First-principles data

HSE06 predicts that a W–Hf defect pair (W(In)–Hf(In)) in IGZO (space group P2/m) (an ordered alloy) (remark: Hf_In–W_In(+4) may not be converged) has a transition level above valence band (+4/+3) of 1.87 eV and a transition level below conduction band (+4/+3) of 1.11 eV. r²SCAN with HSE06 band edges predicts that an O vacancy in orthorhombic perovskite calcium zirconate (site 4c at 0.46 0.25 0.61) (remark: further charges may be stable) has an emission width at 300 K (hole capture at charge +1) of 0.66 eV. r2SCAN gives the (100) surface of Ba2InIrO6 (space group Fm-3m) (ending in InIrO4 over O) a work function of 4.5 eV. r2SCAN gives the full-Heusler Rh₂MnSn(1 1 0) surface (Rh₂MnSn termination above Rh₂MnSn) an outer atoms move out from slab middle (Rh) of -0.15 Å, an outer atoms move out from slab middle (Mn) of 0.04 Å and an outer atoms move out from slab middle (Sn) of 0.15 Å.